{"formula": "AgHg2AlS4", "sg": "Ama2", "xc": "PBE0", "calculated band gap [eV]": 2.0}
{"formula": "ReSTe", "sg": "P-1", "case": "two-dimensional crystal, 1-layer", "xc": "revTPSS", "calculated band gap [eV]": 1.1}
{"formula": "Ga6N5Sb", "sg": "Pm", "case": "neutral O in an interstitial position (O(i)), 24-atom host supercell, chemical potentials taken from the elemental phases", "xc": "r²SCAN", "remark": "doubtful", "defect formation energy [eV]": -1.0}
{"formula": "IrBa2O4", "sg": "I4/mmm", "case": "neutral vacant O site (VO) (next to 1 Ir), 35-atom host supercell, chemical potentials taken from the elemental phases", "xc": "r²SCAN", "remark": "doubtful: two programs disagree under PBEsol", "defect formation energy [eV]": 3.8}
{"formula": "SnGaAlMgAs4", "sg": "I-4", "xc": "r2SCAN+D3(BJ)", "remark": "doubtful: it includes the strain energy of another functional's geometry", "energy of formation [eV per atom]": -0.4}
{"formula": "MnSe2O5(0 0 1) surface", "sg": "C2/c", "case": "10.2 Å thick", "xc": "r²SCAN", "largest spin moment on one atom [μB]": 4.375}
{"formula": "Bi2Sb2Te3", "sg": "R-3m", "case": "(11-20) surface, 8.7 Å film", "xc": "r²SCAN", "surface energy [J/m²]": 0.3}
{"formula": "ThCo2P2", "sg": "P4/nmm", "case": "(100) surface, 6.0 Å film", "xc": "GGA-PBEsol", "surface energy [J/m²]": 1.8}
{"formula": "CsC2N5", "sg": "C2/c", "case": "B substituting for C (2-fold site), 1 in 8", "xc": "GGA-PBEsol", "substitution energy [eV]": 2.1}
{"formula": "InGa2AlSb4", "sg": "I-4", "xc": "r²SCAN", "lattice constant a [Å]": 6.263, "lattice constant c [Å]": 12.45}
{"formula": "Pd8Pt", "sg": "I4/mmm", "xc": "r²SCAN", "density of states within about 0.2 eV of the Fermi level [states/eV per atom]": 2.021}
{"formula": "SnCdPb2Se4(11-20) surface", "sg": "R3m", "case": "8.4 Å thick", "xc": "PET-OMAD-S (machine-learned potential)", "surface energy [J/m²]": 0.3}
{"formula": "InPdPtY", "sg": "F-43m", "xc": "PET-MAD-S 1.6 (machine-learned potential)", "longitudinal speed of sound in a polycrystal [km/s]": 3.530, "transverse speed of sound in a polycrystal [km/s]": 1.362, "elastic Debye temperature [K]": 171.5}
{"formula": "Al5InSb6", "sg": "P3m1", "case": "In-site Sn (SnIn), site fraction 1/4", "xc": "DFT-LDA", "calculated widest gap near the Fermi level [eV]": 0.345, "calculated gap between filled and empty levels [eV]": 0.000}
{"formula": "Ag3CuF8", "sg": "R-3m", "case": "neutral Ag interstitial, 24-atom cell", "xc": "PBE0", "remark": "doubtful: a hybrid seldom loses a moment, so this one has probably kept a false state from its start", "calculated widest gap near the Fermi level [eV]": 1.972, "calculated gap between filled and empty levels [eV]": 0.000, "net spin moment of the cell [μB]": 0.000, "largest spin moment on one atom [μB]": 1.144}
{"formula": "stannite Cu2CdSiTe4", "sg": "I-42m", "case": "Ta substituting for Cd, 12.5% Ta", "xc": "r2SCAN+D3(BJ)", "calculated widest gap near the Fermi level [eV]": 0.483, "calculated gap between filled and empty levels [eV]": 0.000}